## Li2PbGeTe4 [#121]
PBEsol results
ΔHf: -0.4 eV/atom

## RhCu2In [I-4m2]
LDA results
ΔHf: -0.1 eV/atom

## CuNb2S6 [P-1]
PBEsol results
ΔHf: -0.6 eV/atom

## WNi3Cd2 [#123]
SevenNet-0 (machine-learned potential) results
ΔHf: 0.0 eV/atom

## ordered LiInTe0.5Se1.5 [#5]
PBEsol results
ΔHf: -0.8 eV/atom

## Ba2CaSb2 [#164]
r2SCAN results
ΔHf: -1.2 eV/atom

## Zr2Mo2C3 [#166]
r2SCAN results
ΔHf: -0.6 eV/atom

## ordered Hf0.5Zr1.5Zn [#99]
HSE06 results
ΔHf: -0.2 eV/atom

## ordered In0.75Al0.25P0.75Sb0.25 [#160]
HSE06 results
ΔHf: -0.3 eV/atom

## Sb3Se2 [#166]
r2SCAN results
ΔHf: -0.1 eV/atom

## Hg7Se3Te4 [#160]
PET-MAD-S 1.6 (machine-learned potential) results
ΔHf: -0.2 eV/atom

## ordered InP0.25As0.25Sb0.5 [#160]
r2SCAN results
ΔHf: -0.3 eV/atom

## KLiZnO2 [#156]
WC results
ΔHf: -1.6 eV/atom

## PbZrO3 [#148]
PBEsol results
ΔHf: -2.5 eV/atom

## TiAuZn2 [#225]
MACE-MPA-0 (machine-learned potential) results
ΔHf: -0.2 eV/atom

## AlSiO3 [P-31m]
SevenNet-0 (machine-learned potential) results
ΔHf: -2.6 eV/atom